orthorhombic TiZr3Pt4 (Pmmm) | vdW-DF3-opt2 | electronic density of states near the Fermi level (within about 0.2 eV) 1.019 states/eV per atom
rhombohedral AuAg (R-3m) | PBEsol | electronic density of states near the Fermi level (within about 0.2 eV) 0.276 states/eV per atom | average electron speed at the Fermi level 13.26 10⁵ m/s | modulus of rigidity (Hill average) 32.21 GPa | E_VRH 90.06 GPa | energy relative to the I41/amd phase 10.71 meV atom⁻¹ | Poisson's ratio (Voigt–Reuss–Hill average) 0.398